DFT results

Compound	Case	Method	Remark	Bond distance R(O–Hf) [Å]	Bond length between surface O and adsorbate Hf [Å]	d(H···A) of the H-bond accepted from O [Å]
hydroxylated monoclinic HfO2(-111), with 2.3 terminal OH and 2.3 bridging OH per nm²	surface O atom (bonded to Hf, and to Hf of the adsorbate; accepting an H bond from O; level with the adsorbate-free surface's top heavy atom) beside the adsorbed product of the step O-H* + Hf(OMe)4 → O-Hf(OMe)3* + MeOH, coverage 0.76 per nm²	r2SCAN+rVV10	the product may have lower forms	2.05	1.92	1.98